Calculated properties

compound & symmetry & system & method & r2SCAN E_ads(CH4, molecular) [eV] \\
\hline
Lu20Pa3HfZrAl15C32 & Cm & (001) surface plane & r2SCAN & -0.36 \\
cubic Zn3N2 & - & (111) surface plane & r2SCAN & -0.09 \\
Mg8Rh3IrCu12 & R-3m & (02-21) surface plane & r2SCAN & -0.09 \\
Ba2HfZrN4 & P4/nmm & (102) surface & r2SCAN & -0.19 \\
SnIr2Te2S & Pc & (010) surface plane & r2SCAN & -0.10 \\
Mg2IrCu3 & R-3m & (0001) surface & r2SCAN & -0.10 \\
Y5Ge3 & P63/mcm & (0001) surface plane & r2SCAN & -0.30 \\
ThCu4Ag & F-43m & (311) surface & r2SCAN & -0.25 \\
PaNiRhGa2 & P4/nmm & (112) surface & r2SCAN & -0.29 \\
Y2RuCu & Fm-3m & (110) surface & r2SCAN & -0.15 \\
full-Heusler Ni2HfSn & Fm-3m & (110) surface plane & r2SCAN & -0.27 \\
Mg2RhV3O8 & R-3m & (02-21) surface & r2SCAN & -0.34 \\
TiPtGa & P63/mmc & (0001) surface plane & r2SCAN & -0.20 \\
Ca6RhCu5As6 & P-62m & (11-22) surface plane & r2SCAN & -0.20 \\
ScRhZrRuTe2 & R3m & (11-20) surface & r2SCAN & -0.28 \\
InTh5Te4 & P2/m & (001) surface plane & r2SCAN & -0.21 \\